Computed values

a single Zn adatom at a type-A step edge (square microfacet) of Os(0001) was studied in transition-state theory on RPBE with r²SCAN+rVV10's prefactor (remark: the same calculation in r2SCAN+rVV10 missed its lab check on barriers), where its rate per path of hopping along the step's foot (25 °C) equals 37000 s⁻¹, its rate per path of hopping along the step's foot (100 °C) equals 1.6e+06 s⁻¹, its rate per path of hopping along the step's foot (250 °C) equals 1.1e+08 s⁻¹ and its rate per path of hopping along the step's foot (400 °C) equals 1.2e+09 s⁻¹.

a single Bi adatom at a close-packed step of Ag(100) was studied in transition-state theory on PBEsol with r²SCAN+rVV10's prefactor (remark: the same calculation in r2SCAN+rVV10 missed its lab check on barriers), where its rate per path of hopping along the step's foot (25 °C) equals 4.4e+06 s⁻¹, its rate per path of hopping along the step's foot (100 °C) equals 5.8e+07 s⁻¹, its rate per path of hopping along the step's foot (250 °C) equals 1.1e+09 s⁻¹ and its rate per path of hopping along the step's foot (400 °C) equals 5.5e+09 s⁻¹.

a single Ni adatom at an A step (with a square microfacet) of Cu(111) was studied in transition-state theory on r²SCAN+rVV10 (remark: this method missed its lab check on barriers), where its rate per path of hopping along the step's foot (25 °C) equals 390000 s⁻¹, its rate per path of hopping along the step's foot (100 °C) equals 1e+07 s⁻¹, its rate per path of hopping along the step's foot (250 °C) equals 4.2e+08 s⁻¹ and its rate per path of hopping along the step's foot (400 °C) equals 3.3e+09 s⁻¹.

Within transition-state theory on r²SCAN+rVV10 with RPBE's prefactor, a single In adatom at an A step (with a square microfacet) of Co(0001) (remark: this method missed its lab check on barriers; only a scale, as the barrier is under 3 kT) is found to have a rate per path of hopping along the step's foot (100 °C) of 1.2e+11 s⁻¹, a rate per path of hopping along the step's foot (250 °C) of 2.4e+11 s⁻¹ and a rate per path of hopping along the step's foot (400 °C) of 3.5e+11 s⁻¹.

Within transition-state theory on PBEsol, an isolated Ag adatom at a close-packed step edge of Nb(110) (remark: the same calculation in r2SCAN+rVV10 missed its lab check on barriers) is found to have a rate per path of hopping along the step's foot (25 °C) of 3.1e+07 s⁻¹, a rate per path of hopping along the step's foot (100 °C) of 2.8e+08 s⁻¹, a rate per path of hopping along the step's foot (250 °C) of 3.3e+09 s⁻¹ and a rate per path of hopping along the step's foot (400 °C) of 1.3e+10 s⁻¹.